[HSE] cubic Os2 Th1 (No. 227), neutral v(Os), cell size N_atoms = 24: N(E) within ~0.4 eV of EF = 0.726 states/eV per atom